Relaxed structures from a DFT study of an O vacancy holding one H in amorphous In-Sn oxide (In:Sn = 5:1)

They can include metastable forms and reference structures, such as a clean host or a free molecule. Learned potentials proposed many of the starting structures, and made any amorphous part.

A periodic cell (HIn50O94Sn10, charge +1), relaxed in HSE06:
155
Lattice="12.685 0 0 0 12.685 0 0 0 12.685" pbc="T T T"
O 1.669 6.527 0.038
O 9.981 2.564 0.204
O 1.787 2.831 0.208
Sn 9.823 9.768 0.277
In 7.476 12.054 0.453
In 8.093 3.37 0.714
O 6.794 6.677 0.722
In 8.983 6.43 1.03
In 3.158 7.814 0.959
O 5.547 12.085 1.02
O 2.322 12.594 0.964
O 3.906 5.363 1.1
O 1.147 9.201 1.078
In 10.265 0.771 1.184
In 1.763 4.744 1.214
O 3.665 9.994 1.173
O 8.036 1.236 1.287
O 4.427 2.243 1.339
O 12.323 4.567 1.304
O 9.469 11.457 1.319
O 12.346 0.909 1.541
O 6.463 9.305 1.502
O 11.165 9.398 1.681
O 9.149 4.594 2.142
In 12.656 7.858 2.214
O 6.612 3.599 2.264
In 2.027 10.726 2.314
O 10.887 6.741 2.464
In 3.146 1.244 2.558
In 4.552 4.081 2.573
O 8.458 7.697 2.648
In 5.304 10.678 2.597
O 1.766 6.845 2.717
Sn 6.434 7.74 2.748
O 4.374 7.867 2.764
In 6.717 1.413 2.923
O 2.414 3.586 2.914
In 11.141 4.687 3.019
In 10.786 10.921 3.07
O 10.442 0.297 3.318
O 3.636 11.769 3.295
O 6.825 12.058 3.356
O 0.157 11.15 3.488
In 12.56 0.972 3.698
O 4.88 2.025 3.84
In 7.849 4.435 3.844
O 6.532 6.113 3.911
O 11.145 2.834 4.018
Sn 9.886 7.732 4.028
O 1.859 0.85 4.088
O 8.204 2.334 4.137
O 9.488 9.774 4.129
Sn 3.04 7.431 4.227
O 2.075 9.298 4.172
O 6.357 9.32 4.201
O 3.925 5.435 4.273
O 12.005 8.285 4.255
O 12.559 5.136 4.58
O 9.376 5.664 4.688
In 7.839 10.933 4.697
In 2.04 4.488 4.763
Sn 9.798 1.436 4.945
Sn 0.346 9.899 5.18
In 3.001 11.921 5.234
O 11.719 0.992 5.654
Sn 5.002 2.406 5.74
O 6.421 3.924 5.727
In 5.514 5.903 5.757
O 1.949 6.449 5.831
O 4.281 7.749 5.828
O 8.865 12.55 5.753
O 0.995 3.071 5.907
In 12.479 6.783 5.919
In 11.7 3.597 6.009
O 9.954 7.826 6.05
O 4.78 11.026 5.995
O 11.356 10.717 6.108
O 1.312 11.349 6.173
O 3.529 3.565 6.294
In 5.818 9.187 6.294
O 3.581 0.945 6.461
O 6.322 1.21 6.558
O 9.755 2.733 6.576
O 0.381 8.599 6.698
O 7.806 10.228 6.678
In 9.027 6.056 6.76
O 7.128 7.105 6.816
O 11.13 5.476 6.915
In 9.857 9.637 7.083
In 12.346 12.326 7.131
Sn 2.2 2.25 7.195
In 7.357 2.962 7.454
In 5.025 12.372 7.509
In 3.022 7.02 7.666
O 4.867 5.835 7.763
In 8.429 12.378 7.752
O 1.064 0.932 8.206
O 8.241 4.678 8.16
O 5.294 8.851 8.326
O 10.792 0.263 8.443
O 12.135 3.387 8.36
In 10.336 2.315 8.602
O 0.494 6.717 8.619
O 2.389 8.772 8.588
O 5.608 2.771 8.723
O 10.952 8.74 8.655
Sn 0.335 8.823 8.704
O 8.232 1.553 8.758
O 2.493 3.282 8.85
In 6.4 7.167 8.802
O 3.565 11.686 8.767
O 6.569 12.119 8.803
In 11.631 5.401 8.961
O 0.148 10.914 8.976
O 9.2 10.864 9.033
In 4.301 4.373 9.202
O 3.078 6.083 9.585
O 9.856 6.223 9.619
In 3.916 9.79 9.589
In 1.811 12.197 9.726
In 0.798 2.82 9.944
In 6.22 1.334 10.141
O 7.642 8.48 10.1
In 7.349 10.671 10.123
In 11.033 11.612 10.105
In 8.313 4.857 10.307
In 9.773 8.188 10.286
O 6.462 5.829 10.381
In 1.426 6.477 10.688
O 0.48 8.376 10.684
O 0.001 4.739 10.764
O 1.973 1.277 10.879
In 9.075 1.674 10.994
O 5.452 10.244 11.051
O 2.592 10.64 11.096
O 7.617 0.111 11.171
O 4.449 3.994 11.238
O 4.627 0.679 11.259
O 7.483 3.055 11.34
O 10.954 9.916 11.341
H 11.448 1.338 11.431
O 12.167 2.08 11.482
O 0.261 11.992 11.542
O 10.44 0.26 11.628
In 0.667 9.989 11.902
O 4.521 7.675 12.015
In 3.683 2.312 12.094
O 8.009 10.222 12.148
O 9.359 5.004 12.161
In 5.196 5.705 12.155
In 6.404 8.623 12.211
In 11.32 4.054 12.284
In 4.111 11.524 12.326
O 9.537 7.897 12.377
Sn 0.89 0.965 12.636

A periodic cell (HIn50O94Sn10, charge +1), relaxed in r2SCAN:
155
Lattice="12.685 0 0 0 12.685 0 0 0 12.685" pbc="T T T"
O 1.633 6.538 0.075
O 9.957 2.5 0.185
Sn 9.826 9.742 0.296
In 7.466 12 0.449
O 1.927 2.645 0.553
In 8.076 3.379 0.69
O 6.808 6.666 0.708
O 2.269 12.553 0.947
In 9.014 6.402 1.025
In 3.151 7.838 0.963
O 5.541 12.107 1.035
O 3.895 5.362 1.13
O 1.149 9.206 1.077
O 3.671 9.989 1.175
In 10.162 0.808 1.345
O 7.982 1.231 1.256
O 12.35 4.503 1.306
In 1.774 4.761 1.271
O 9.456 11.448 1.343
O 4.583 2.154 1.39
O 6.478 9.326 1.492
O 12.27 0.862 1.562
O 11.16 9.378 1.711
O 9.167 4.562 2.133
O 6.606 3.665 2.213
In 12.67 7.835 2.195
In 2.015 10.778 2.292
O 10.896 6.713 2.44
In 2.964 1.446 2.468
O 8.482 7.723 2.611
In 5.28 10.674 2.617
In 6.463 1.41 2.73
In 4.593 4.154 2.654
O 1.774 6.813 2.732
Sn 6.45 7.749 2.741
O 4.381 7.883 2.767
O 2.449 3.625 2.973
In 11.151 4.67 3.017
In 10.759 10.882 3.119
O 3.626 11.803 3.265
O 6.784 12.088 3.341
O 10.393 0.257 3.402
O 0.136 11.195 3.493
In 12.509 0.923 3.739
In 7.848 4.393 3.841
O 4.799 2.154 3.871
O 6.531 6.099 3.882
O 11.071 2.818 4.009
Sn 9.891 7.712 4.023
O 1.824 0.888 4.073
O 8.099 2.28 4.055
O 2.077 9.316 4.143
Sn 3.044 7.454 4.242
O 12.007 8.294 4.23
O 6.36 9.319 4.202
O 9.452 9.752 4.205
O 3.938 5.471 4.316
O 12.553 5.112 4.59
O 9.363 5.67 4.68
In 7.792 10.976 4.699
In 2.052 4.508 4.824
Sn 9.69 1.462 4.946
Sn 0.369 9.918 5.165
In 3.018 11.987 5.193
O 11.67 1.084 5.721
O 6.457 3.955 5.732
Sn 5.026 2.437 5.776
In 5.543 5.934 5.767
O 1.927 6.461 5.831
O 8.861 12.534 5.773
O 1.014 3.057 5.925
In 12.437 6.784 5.927
O 4.274 7.774 5.86
In 11.696 3.537 6.009
O 4.803 11.054 5.961
O 10.05 7.788 6.066
O 11.365 10.755 6.066
O 1.332 11.391 6.157
In 5.823 9.203 6.306
O 3.554 3.615 6.36
O 3.589 0.97 6.477
O 6.352 1.202 6.559
O 9.636 2.748 6.595
O 0.394 8.612 6.673
O 7.804 10.24 6.691
In 9.033 6.049 6.776
O 7.145 7.145 6.798
O 11.114 5.422 6.914
In 9.864 9.638 7.024
In 12.37 12.351 7.124
Sn 2.225 2.279 7.243
In 7.403 2.954 7.441
In 5.021 12.373 7.512
In 2.984 6.977 7.676
O 4.878 5.856 7.775
In 8.424 12.354 7.767
O 8.177 4.717 8.179
O 1.06 0.96 8.262
O 12.118 3.362 8.344
O 10.761 0.22 8.423
O 5.381 8.93 8.368
O 0.54 6.703 8.545
In 10.343 2.278 8.604
O 2.419 8.777 8.562
O 10.975 8.78 8.646
O 5.606 2.76 8.701
Sn 0.368 8.819 8.678
O 8.238 1.544 8.8
In 6.396 7.16 8.801
O 3.563 11.684 8.778
O 6.566 12.112 8.817
O 2.479 3.338 8.891
O 0.179 10.911 8.928
In 11.658 5.397 8.952
O 9.189 10.806 9.04
In 4.341 4.379 9.235
O 3.125 6.106 9.63
O 9.857 6.224 9.575
In 3.92 9.779 9.608
In 1.827 12.218 9.767
In 0.782 2.79 9.955
In 11.044 11.49 10.006
In 6.247 1.317 10.129
O 7.644 8.421 10.128
In 7.322 10.616 10.101
In 8.296 4.872 10.307
In 9.796 8.18 10.275
O 6.402 5.781 10.373
In 1.442 6.465 10.707
O 0.481 8.353 10.663
O 0.017 4.78 10.751
O 2.036 1.31 10.949
In 9.084 1.667 11.005
O 5.454 10.232 11.083
O 2.579 10.616 11.106
O 7.665 0.082 11.172
O 4.665 0.626 11.247
O 7.465 3.045 11.309
O 4.401 3.966 11.283
O 10.996 9.896 11.368
O 12.21 2.125 11.496
O 0.249 12.005 11.468
O 10.436 0.145 11.609
H 11.211 0.761 11.551
In 0.64 9.983 11.896
O 4.506 7.663 12.012
In 3.738 2.241 12.141
O 9.375 4.964 12.143
O 8.034 10.188 12.126
In 5.183 5.683 12.176
In 6.414 8.588 12.208
In 11.354 3.976 12.268
In 4.097 11.512 12.346
O 9.583 7.863 12.367
Sn 0.829 0.973 12.639

A periodic cell (HIn50O94Sn10, charge +1), relaxed in HSE06:
155
Lattice="12.685 0 0 0 12.685 0 0 0 12.685" pbc="T T T"
O 1.704 6.527 0.045
O 9.972 2.501 0.205
Sn 9.811 9.766 0.272
In 7.477 12.065 0.41
O 1.945 2.63 0.568
In 8.098 3.37 0.711
O 6.817 6.655 0.717
In 3.169 7.839 0.949
In 9.013 6.41 1.028
O 5.564 12.047 0.998
O 2.279 12.546 0.954
O 3.925 5.328 1.133
O 1.124 9.216 1.079
O 3.662 9.971 1.146
In 10.188 0.804 1.33
O 7.996 1.238 1.298
O 12.373 4.519 1.306
In 1.796 4.783 1.28
O 9.461 11.466 1.31
O 4.58 2.168 1.389
O 6.471 9.287 1.505
O 12.287 0.847 1.554
O 11.132 9.378 1.688
O 9.181 4.573 2.139
O 6.63 3.65 2.242
In 12.665 7.866 2.232
In 2.026 10.761 2.286
In 2.944 1.485 2.423
O 10.903 6.721 2.462
O 8.466 7.676 2.646
In 5.296 10.668 2.593
In 4.608 4.134 2.653
O 1.76 6.808 2.719
In 6.543 1.426 2.825
Sn 6.441 7.728 2.754
O 4.373 7.852 2.762
O 2.451 3.64 2.978
In 11.172 4.671 3.009
In 10.761 10.882 3.086
O 3.624 11.7 3.289
O 10.396 0.254 3.378
O 6.761 12.088 3.371
O 0.127 11.158 3.488
In 12.526 0.894 3.72
In 7.867 4.41 3.843
O 4.825 2.156 3.87
O 6.523 6.088 3.9
O 1.843 0.863 4.014
O 11.102 2.82 4.006
Sn 9.883 7.709 4.034
O 8.139 2.305 4.099
O 2.034 9.258 4.141
Sn 3.038 7.432 4.23
O 6.352 9.312 4.204
O 9.454 9.757 4.157
O 3.934 5.459 4.323
O 11.985 8.287 4.253
O 12.558 5.121 4.596
O 9.363 5.664 4.697
In 7.806 10.959 4.683
In 2.051 4.502 4.832
Sn 9.737 1.453 4.947
Sn 0.356 9.905 5.17
In 3.012 11.989 5.187
O 11.694 1.018 5.669
Sn 4.99 2.446 5.77
O 6.427 3.946 5.763
In 5.539 5.931 5.779
O 1.935 6.457 5.84
O 4.275 7.766 5.84
O 8.84 12.551 5.756
O 0.996 3.056 5.924
In 12.46 6.783 5.93
In 11.693 3.57 6
O 4.767 11.061 6.007
O 9.982 7.804 6.061
O 11.361 10.723 6.09
O 1.32 11.386 6.125
In 5.79 9.226 6.293
O 3.522 3.6 6.367
O 3.553 0.975 6.465
O 6.287 1.225 6.584
O 9.728 2.74 6.573
O 0.379 8.607 6.686
O 7.793 10.236 6.664
In 9.034 6.038 6.778
O 7.148 7.088 6.834
O 11.129 5.454 6.917
In 9.849 9.636 7.038
In 12.363 12.332 7.114
Sn 2.19 2.267 7.24
In 7.344 2.975 7.475
In 4.994 12.399 7.526
In 3.009 7.006 7.669
In 8.385 12.362 7.74
O 4.867 5.849 7.784
O 1.05 0.942 8.248
O 8.262 4.664 8.192
O 5.332 8.89 8.337
O 10.779 0.219 8.409
O 12.11 3.371 8.362
In 10.334 2.27 8.585
O 0.492 6.725 8.586
O 2.4 8.774 8.57
O 8.213 1.54 8.729
Sn 0.346 8.82 8.689
O 10.953 8.8 8.662
O 5.603 2.784 8.757
In 6.388 7.165 8.809
O 3.545 11.708 8.786
O 6.546 12.106 8.819
O 2.46 3.303 8.889
O 0.17 10.906 8.942
In 11.645 5.391 8.959
O 9.164 10.837 9.008
In 4.288 4.376 9.231
O 3.072 6.09 9.591
O 9.867 6.225 9.607
In 3.909 9.802 9.575
In 1.808 12.228 9.771
In 0.766 2.798 9.964
In 11.018 11.49 9.981
In 6.274 1.33 10.14
O 7.645 8.451 10.107
In 7.322 10.625 10.096
In 8.318 4.874 10.325
In 9.78 8.176 10.281
O 6.45 5.813 10.388
In 1.423 6.478 10.696
O 0.487 8.378 10.673
O 0.011 4.784 10.757
O 2.036 1.314 10.948
In 9.147 1.73 10.984
O 5.448 10.219 11.049
O 2.59 10.631 11.094
O 7.71 0.144 11.157
O 4.694 0.65 11.266
O 7.495 3.068 11.343
O 4.393 3.99 11.276
O 10.958 9.905 11.344
H 11.239 0.744 11.539
O 12.238 2.138 11.526
O 0.265 12.003 11.485
O 10.453 0.153 11.584
In 0.664 9.997 11.895
O 4.539 7.648 12.024
In 3.755 2.259 12.141
O 8.009 10.223 12.126
O 9.411 4.972 12.158
In 5.207 5.68 12.182
In 6.414 8.602 12.216
In 11.37 3.979 12.283
In 4.108 11.506 12.326
O 9.524 7.893 12.372
Sn 0.85 0.966 12.639

A periodic cell (HIn50O94Sn10, charge +1), relaxed in r2SCAN:
155
Lattice="12.685 0 0 0 12.685 0 0 0 12.685" pbc="T T T"
O 1.66 6.564 0.084
O 10.011 2.495 0.244
Sn 9.832 9.788 0.292
In 7.493 12.017 0.428
O 1.896 2.675 0.51
In 8.137 3.336 0.732
O 6.82 6.652 0.692
In 3.183 7.869 0.937
O 2.253 12.577 0.893
In 9.031 6.42 1.034
O 1.178 9.207 1.042
O 5.561 12.124 1.018
O 3.904 5.347 1.117
O 3.688 10.011 1.149
In 10.227 0.68 1.24
O 8.006 1.215 1.28
In 1.78 4.783 1.283
O 4.554 2.171 1.368
O 12.363 4.534 1.35
O 6.462 9.318 1.49
O 9.348 11.346 1.499
O 12.309 0.869 1.566
O 11.196 9.401 1.689
O 6.616 3.65 2.215
O 9.173 4.576 2.153
In 0.015 7.849 2.171
In 2.013 10.805 2.243
In 2.927 1.45 2.421
O 10.917 6.732 2.408
In 4.584 4.125 2.635
O 8.487 7.739 2.607
In 5.28 10.698 2.595
In 6.475 1.405 2.74
O 1.772 6.789 2.733
O 4.386 7.869 2.748
Sn 6.457 7.758 2.751
O 2.426 3.628 2.972
In 11.147 4.697 3.054
In 10.779 10.884 3.138
O 3.611 11.829 3.227
O 10.422 0.275 3.378
O 6.728 12.103 3.398
O 0.162 11.213 3.473
In 12.51 0.944 3.743
O 4.795 2.171 3.85
In 7.845 4.401 3.836
O 6.554 6.12 3.915
Sn 9.95 7.764 3.966
O 1.826 0.923 4.067
O 8.096 2.296 4.108
O 11.076 2.845 4.052
O 2.1 9.319 4.109
Sn 3.044 7.453 4.222
O 12.038 8.327 4.189
O 6.359 9.326 4.202
O 9.459 9.763 4.208
O 3.943 5.459 4.303
O 9.382 5.707 4.626
O 12.514 5.151 4.666
In 7.804 10.981 4.691
In 2.03 4.525 4.817
Sn 9.712 1.452 4.937
Sn 0.395 9.925 5.13
In 3.007 12.019 5.158
O 11.668 1.069 5.738
Sn 4.985 2.454 5.756
O 6.455 3.954 5.763
In 5.519 5.925 5.766
O 1.936 6.477 5.814
O 4.286 7.773 5.84
O 8.858 12.54 5.781
O 0.995 3.074 5.925
O 4.768 11.072 5.949
In 11.677 3.547 6.05
In 12.427 6.793 6.03
O 10.139 7.831 6.011
O 11.373 10.753 6.04
O 1.341 11.397 6.14
In 5.785 9.246 6.284
O 3.532 3.635 6.367
O 3.568 0.985 6.469
O 6.296 1.174 6.496
O 9.642 2.713 6.642
In 9.02 6.184 6.651
O 0.422 8.651 6.654
O 7.82 10.217 6.682
O 7.16 7.098 6.848
O 10.988 5.407 6.966
In 9.891 9.653 7.038
In 12.37 12.312 7.134
Sn 2.198 2.276 7.234
In 7.421 2.805 7.346
In 4.999 12.379 7.511
In 2.97 6.982 7.657
O 4.883 5.883 7.782
In 8.455 12.308 7.786
H 9.218 4.301 8.101
O 8.301 4.618 8.136
O 1.034 0.96 8.248
O 5.35 8.948 8.335
O 12.108 3.391 8.356
O 0.488 6.702 8.396
O 10.778 0.156 8.459
O 10.958 8.667 8.606
O 2.408 8.756 8.585
In 10.406 2.182 8.671
O 5.676 2.796 8.675
Sn 0.35 8.829 8.66
O 8.27 1.521 8.781
In 6.366 7.213 8.829
O 3.539 11.684 8.766
O 6.568 12.112 8.775
O 2.51 3.304 8.893
O 0.15 10.894 8.949
In 11.633 5.436 8.984
O 9.211 10.773 9.08
In 4.357 4.374 9.211
O 3.083 6.067 9.589
O 9.789 6.202 9.612
In 3.905 9.792 9.606
In 1.801 12.216 9.751
In 0.799 2.841 9.959
In 6.288 1.379 10.135
O 7.607 8.436 10.14
In 7.315 10.671 10.121
In 11.043 11.607 10.192
O 6.415 5.75 10.329
In 9.768 8.208 10.274
In 8.295 4.877 10.435
O 0.47 8.309 10.629
In 1.469 6.471 10.727
O 0.022 4.843 10.754
O 2.008 1.301 10.93
O 7.597 0.089 11.144
In 9.217 1.544 11.102
O 5.437 10.241 11.072
O 2.561 10.625 11.101
O 4.66 0.664 11.205
O 7.585 3.014 11.316
O 4.457 3.953 11.257
O 12.198 2.193 11.447
O 11.027 9.841 11.36
O 0.211 11.999 11.452
In 0.627 9.957 11.862
O 10.19 12.569 11.876
O 4.53 7.649 11.979
In 3.707 2.25 12.116
O 8.027 10.201 12.118
O 9.44 4.974 12.194
In 5.205 5.671 12.183
In 6.433 8.601 12.204
In 11.392 3.976 12.312
In 4.104 11.553 12.321
O 9.529 7.903 12.369
Sn 0.763 0.993 12.588

A periodic cell (HIn50O94Sn10, charge +1), relaxed in HSE06:
155
Lattice="12.685 0 0 0 12.685 0 0 0 12.685" pbc="T T T"
O 1.737 6.552 0.053
O 10.023 2.506 0.266
Sn 9.822 9.804 0.276
In 7.506 12.075 0.401
O 1.905 2.657 0.528
O 6.831 6.639 0.701
In 8.152 3.33 0.754
In 3.204 7.873 0.919
O 2.256 12.565 0.894
In 9.031 6.428 1.04
O 1.152 9.215 1.043
O 5.58 12.063 0.975
O 3.936 5.319 1.123
O 3.677 9.993 1.118
In 10.251 0.682 1.222
O 8.018 1.223 1.319
In 1.803 4.808 1.297
O 4.532 2.199 1.357
O 12.386 4.555 1.357
O 6.452 9.28 1.498
O 9.36 11.365 1.467
O 12.323 0.85 1.557
O 11.171 9.398 1.675
O 9.187 4.586 2.159
In 0.01 7.88 2.213
In 2.022 10.788 2.233
O 6.644 3.629 2.252
In 2.897 1.49 2.366
O 10.921 6.741 2.433
In 4.598 4.096 2.628
O 8.473 7.699 2.64
In 5.294 10.693 2.564
O 1.754 6.78 2.727
O 4.377 7.842 2.743
Sn 6.448 7.741 2.762
In 6.589 1.421 2.865
O 2.429 3.643 2.982
In 11.167 4.703 3.056
In 10.779 10.892 3.101
O 3.611 11.726 3.247
O 10.428 0.281 3.36
O 6.728 12.093 3.409
O 0.151 11.179 3.469
In 12.523 0.908 3.727
O 4.828 2.159 3.841
In 7.867 4.427 3.838
O 6.55 6.115 3.933
O 1.842 0.896 4.003
Sn 9.941 7.767 3.979
O 11.101 2.854 4.064
O 2.054 9.261 4.106
O 8.144 2.326 4.162
Sn 3.038 7.43 4.211
O 12.014 8.321 4.215
O 6.352 9.32 4.202
O 9.463 9.773 4.157
O 3.941 5.446 4.311
O 9.385 5.707 4.646
O 12.522 5.162 4.678
In 7.818 10.958 4.675
In 2.03 4.522 4.827
Sn 9.762 1.447 4.952
Sn 0.378 9.912 5.135
In 3 12.017 5.146
O 11.693 1.01 5.696
Sn 4.944 2.458 5.739
O 6.417 3.939 5.777
In 5.518 5.922 5.776
O 1.948 6.473 5.828
O 4.288 7.766 5.819
O 8.842 12.556 5.76
O 0.981 3.076 5.931
In 12.454 6.791 6.045
O 10.069 7.862 6.012
O 4.734 11.079 5.987
In 11.676 3.578 6.051
O 11.369 10.726 6.069
O 1.329 11.391 6.106
In 5.752 9.266 6.271
O 3.504 3.619 6.373
O 3.53 0.989 6.452
O 6.234 1.196 6.511
O 9.72 2.715 6.643
In 9.029 6.184 6.66
O 0.403 8.649 6.667
O 7.807 10.222 6.658
O 7.165 7.049 6.879
O 11.005 5.441 6.968
In 9.879 9.662 7.07
In 12.37 12.291 7.131
Sn 2.169 2.266 7.235
In 7.356 2.826 7.365
In 4.968 12.403 7.519
In 3.007 7.016 7.649
In 8.395 12.308 7.748
O 4.876 5.872 7.787
H 9.227 4.223 8.02
O 8.338 4.589 8.121
O 1.031 0.941 8.234
O 5.301 8.893 8.304
O 12.089 3.395 8.377
O 0.446 6.721 8.428
O 10.819 0.152 8.464
O 10.938 8.688 8.633
O 2.394 8.755 8.59
O 8.239 1.512 8.694
In 10.393 2.156 8.662
O 5.667 2.813 8.727
Sn 0.334 8.827 8.671
In 6.371 7.208 8.835
O 3.523 11.704 8.772
O 6.538 12.101 8.775
O 2.486 3.279 8.891
In 11.623 5.43 8.993
O 9.187 10.815 9.044
O 0.155 10.882 8.96
In 4.309 4.373 9.204
O 3.038 6.059 9.549
O 9.795 6.195 9.63
In 3.901 9.811 9.574
In 1.786 12.221 9.753
In 0.779 2.848 9.967
In 6.306 1.389 10.145
O 7.612 8.464 10.124
In 7.324 10.69 10.125
In 11.034 11.615 10.188
O 6.466 5.776 10.348
In 9.754 8.195 10.286
In 8.322 4.87 10.449
O 0.478 8.326 10.639
In 1.457 6.48 10.713
O 0.017 4.852 10.759
O 2 1.303 10.927
O 5.435 10.23 11.036
O 7.635 0.134 11.127
In 9.276 1.602 11.093
O 2.568 10.636 11.088
O 4.678 0.688 11.22
O 4.429 3.987 11.248
O 10.997 9.853 11.348
O 7.603 3.037 11.351
O 12.229 2.217 11.489
O 0.214 11.994 11.457
In 0.644 9.968 11.858
O 10.203 12.599 11.863
O 4.566 7.638 11.988
In 3.714 2.272 12.11
O 8.01 10.23 12.122
O 9.474 4.99 12.205
In 5.225 5.67 12.188
In 6.437 8.613 12.204
In 11.407 3.988 12.335
In 4.113 11.544 12.296
O 9.488 7.925 12.376
Sn 0.779 0.985 12.586
